DFT results

## Mo(110) (clean surface), intact adsorbed BuSH, coverage 0.89 per nm²
r2SCAN on r2SCAN+rVV10 geometries results
remark: at best metastable, as a reacted form is lower
Φ_(surface+adsorbate): 3.70 eV

## amorphous InGaZnO_x (In/Ga/Zn molar ratio 1/1/2), O atom (neighbours Ga at 1.92 Å (which has 4 O), Zn at 1.99 Å (4 O), Zn at 2.06 Å (4 O), In at 2.28 Å (6 O); 2.36 Å from the defect) at an O vacancy holding one H (charge +1; as H on metal; the missing O was bonded to 2 Ga and 1 Zn; nearest metals Ga at 1.7 Å, Ga at 1.9 Å, Zn at 2.0 Å, In at 3.2 Å and Zn at 3.4 Å)
HSE06 ΔSCF on r2SCAN geometries results
remark: not checked against measurements; a learned potential made the glass; without the cell's charged background, about 0.2 eV higher per unit of positive charge
E_B(O 1s) − ⟨E_B(O 1s, defect-free film)⟩: 0.39 eV

## restructured fluorinated (-111)-oriented monoclinic HfO2 surface with F, after exchanging 3.1 × 10¹⁴ O atoms/cm² for 2 F apiece, reaction O(surface) + 2 HF(g) → 2 F(surface) + H2O(g), 1.31 nm² cell
RPBE//r2SCAN+rVV10 results
remark: not checked against measurements; a rebuilt layer, which a real surface needn't reach
integral reaction energy at this coverage, averaged from zero coverage: -1.03 eV
average reaction energy from 2.3 per nm² to this coverage: -0.76 eV

## cubic AlSb, Sn on the Al site, charge +1, no free-carrier scattering, 1e20 defects/cm³
HSE06 (partly with r2SCAN force constants) + T-matrix and Boltzmann transport results
remark: the same calculation in r2SCAN missed its lab check on dopants that give free carriers
lattice thermal conductivity at room temperature with defect scattering from the mass difference only: 36.9 W m-1 K-1

## amorphous Al2O3 with a surface OH density of 7.2 nm⁻², surface Al atom (bonded to 5 O, and to S of the adsorbate; 2.0 Å below the adsorbate-free surface's top heavy atom) beside intact adsorbed EtSH, coverage 0.90 per nm²
HSE06 ΔSCF on r2SCAN+rVV10 geometries results
remark: its lab check passed, but had no case like this; one small patch, and a learned potential made the glass; the surface is metastable, as it has a lower form
XPS chemical shift of Al 2p3/2 from the substrate component: 0.65 eV

## a-Ga-Zn-O (cation ratio Ga:Zn = 5:1), Ga atom (neighbours O at 1.89, 1.90, 1.92, 2.04 and 2.07 Å; nearest metal Ga at 2.93 Å; 4.33 Å from the defect) at an O vacancy (charge +1; the missing O was bonded to 3 Ga; nearest metals Ga at 1.8 Å, Ga at 2.0 Å, Ga at 2.3 Å, Ga at 3.2 Å and Ga at 3.7 Å)
LAK on r2SCAN geometries results
remark: not checked against measurements; a learned potential made the glass; the isotropic part lacks core polarization; this form is never the stable one in HSE06
⁶⁹Ga Fermi-contact hyperfine constant: 59.2 MHz
principal ⁶⁹Ga hyperfine coupling constant of smallest magnitude: 56.8 MHz
⁶⁹Ga hyperfine principal value (intermediate in magnitude): 57.0 MHz
⁶⁹Ga hyperfine principal value (largest in magnitude): 63.9 MHz

## C (Fd-3m), N on C's site, charge 0, spin 1/2, about C3v symmetry, nucleus: C with 4 C at 1.53 to 1.54 Å, 3.73 Å from the atom with the most spin, mean of 3 alike
r2SCAN on HSE06 geometries results
remark: in a test radical the isotropic part was over 25% off the all-electron value
isotropic ¹³C hyperfine coupling constant: 13.2 MHz
¹³C anisotropic hyperfine parameter b (A∥ = a + 2b): 1.18 MHz

## fcc Ir(111) / L10 TiAl(101) junction, listed from the bottom up, matched at 4:2 surface cells, strained by up to 2.5%, close-packed rows parallel
r2SCAN results
remark: this method missed its lab check; an idealized interface
W_ad of the Ir/TiAl interface with Ir below: 5.51 J/m²

## c-Si, complex of interstitial N and interstitial O, charge 0, spin 1/2, about Cs symmetry
r2SCAN on HSE06 geometries results
remark: this charge is never the stable one
spin population summed over all N atoms: 0.02 electrons
spin population summed over all O atoms: 0.01 electrons
spin population summed over all Si atoms: 0.96 electrons

## reaction Rh(hfac)* + O* → Rh* + CF3C(O)2CHC(CF3)O* on Rh(211), hfac: hexafluoroacetylacetonate
RPBE//rev-vdW-DF2 results
remark: this method puts whole depositions too far uphill
surface reaction energy ΔE, each adsorbate in its own cell: 1.54 eV

## the gas-phase dissociative electron attachment e⁻ + SrBr2 → SrBr⁻ + Br
B2GP-PLYP-D3(BJ)//ωB97X-D3(BJ) results
remark: not checked against measurements
0 K thermochemical threshold energy: 3.05 eV

## a-InGaZnO4 (low density, 4.75 g/cc), O atom (bonded to 1 In, 1 Ga and 1 Zn; 3.86 Å from the defect) at interstitial H (charge -1; as H on metal; nearest metals Ga at 1.6 Å, Zn at 2.4 Å, Ga at 3.3 Å, Zn at 3.4 Å and Zn at 3.5 Å)
r2SCAN results
remark: such values missed their lab check; a learned potential made the glass; usually not the lowest form at this charge
¹⁷O quadrupolar coupling constant C_Q: -4.24 MHz
electric field gradient asymmetry parameter: 0.41

## M-phase (P21/c) Hf0.5Zr0.5O2 (110) film with 8 layers of metal ions and vacuum on both sides, Hf and Zr in alternate planes, bare
HSE06 on r2SCAN+rVV10 geometries results
remark: this method missed its lab check; the k-mesh can miss a band edge
depth of the bulk valence band maximum below the higher of the two surface vacuum levels: 6.80 eV
ionization energy from the bulk VBM at the surface with the lower vacuum level: 6.77 eV

## gas-phase electron-impact reaction e + InOF → InO⁺ + F + 2e with the cation as loosely bound fragments
PBE0-D3(BJ)//ωB97X-D3(BJ) results
remark: not checked against measurements
0 K thermochemical threshold energy: 12.70 eV

## isolated neutral Cu–Cd atom pair, lowest electronic state found
scalar-relativistic r2SCAN results
energy separation of the two lowest-lying electronic configurations found at an internuclear distance of 1 Å: 0.50 eV
energy separation of the two lowest-lying electronic configurations found at an internuclear distance of 1.1 Å: 0.31 eV
energy separation of the two lowest-lying electronic configurations found at an internuclear distance of 1.2 Å: 0.16 eV
energy separation of the two lowest-lying electronic configurations found at an internuclear distance of 1.3 Å: 0.32 eV
energy separation of the two lowest-lying electronic configurations found at an internuclear distance of 1.4 Å: 0.65 eV
energy separation of the two lowest-lying electronic configurations found at an internuclear distance of 1.5 Å: 0.92 eV

## bare RuAl(110), surface Al atom (bonded to 6 Ru and 3 Al, and to 2 C and W of the adsorbate; 0.1 Å below the adsorbate-free surface's top heavy atom) beside intact adsorbed W(CO)6, coverage 1.00 per nm²
PBEsol ΔSCF on r2SCAN+rVV10 geometries results
remark: its lab check passed, but had no case like this; at best metastable, as a reacted form is lower
XPS chemical shift of Al 2p3/2 from the substrate component: 0.78 eV